According to DFT (r2SCAN), a Ga atom (neighbours O at 1.85, 1.90, 1.97 and 2.02 Å; H at 1.72 Å; nearest metal Ga at 2.88 Å; 1.72 Å from the defect) at interstitial H (charge -1; as H on metal; nearest metals Ga at 1.7 Å, In at 2.0 Å, In at 2.7 Å, Ga at 3.1 Å and Ga at 3.1 Å) in a-InGaZnO4 (cooling rate 270 K/ps) (remark: such values missed their lab check; a learned potential made the glass; usually not the lowest form at this charge) has a nuclear quadrupole coupling constant C_Q of ⁷¹Ga of 6.3 MHz and a quadrupolar asymmetry parameter ηQ of 0.57.